At the r2SCAN level, the nitrogen interstitial in Ni<sub>2</sub>Sn [P6<sub>3</sub>/mmc] shows a lattice volume expansion due to a single nitrogen interstitial of 16.6 Å3 and a change in total cell magnetisation on addition of one nitrogen atom of 0.00 μB.

According to r2SCAN, the nitrogen interstitial in GdScO<sub>2</sub> [R-3m] has a lattice volume expansion due to a single nitrogen interstitial of 2.5 Å3 and a change in total cell magnetisation on addition of one nitrogen atom of 0.26 μB.

At the r2SCAN level, the nitrogen interstitial in Ti<sub>4</sub>TaC<sub>4</sub> [I4/m] shows a lattice volume expansion due to a single nitrogen interstitial of 0.1 Å3 and a change in total cell magnetisation on addition of one nitrogen atom of 0.00 μB.

According to r2SCAN, the nitrogen interstitial in Pd<sub>6</sub>Al<sub>5</sub> [Immm] has a lattice volume expansion due to a single nitrogen interstitial of 4.3 Å3 and a change in total cell magnetisation on addition of one nitrogen atom of 0.00 μB.